First-principles data

At the DFT-PBE level, a (001) slab of body-centered cubic Mo (7.9 Å film) shows a surface energy per unit area of 3.32 J/m². As measured, Mo (Im-3m) has a mean surface energy of 1.96 J/m² (at melting point).
At the PET-OMat-S (machine-learned potential) level, ordered Ba0.5Ca0.5Mo0.5W0.5O4 (I-4, tetragonal) shows an elastic modulus C44 of 20.60 GPa, a highest phonon frequency at q = 0 for the cell used in the calculation of 854.6 cm⁻¹, a mixing enthalpy with respect to I-4 BaCaW2O8 and I-4 BaCaMo2O8 of -1.767 meV atom⁻¹, a polycrystalline Poisson's ratio ν (Hill average) of 0.328, a longitudinal wave speed c_L in a polycrystal of 4.232 km s⁻¹ and a v_t (polycrystal) of 2.140 km s⁻¹.
According to PBE+D3, a (010) slab of ordered Al0.75In0.25P0.5Sb0.5 (Cm, monoclinic) (10.6 Å film) has a calculated smallest direct gap of 1.011 eV.
According to MACE-MPA-0 (machine-learned potential), a two-dimensional structure of ordered Sc2Se0.5TeS1.5 has an E_form of -1.45 eV atom⁻¹.
At the r2SCAN+D3(BJ) level, a two-dimensional structure of 4H-GaSe (1 layer) shows an EA of 3.50 eV. Experimentally, GaSe (phase not stated) has an electron affinity of 3.35 eV.
According to DFT-PBEsol, body-centered cubic Nb has an incompressibility of 183 GPa. Experiment gives it a bulk modulus of 171 GPa (bcc).
According to PBEsol+D3(BJ), ordered SnS0.5SeTe0.5 (Pm, monoclinic) has a DOS near E_F (about ±0.2 eV) of 0.099 states/eV per atom.
At the PBE+D3(BJ) level, a two-dimensional structure of Sb2SSeTe (Pm, monoclinic) (2 layers) shows a cleavage energy of 0.39 J/m².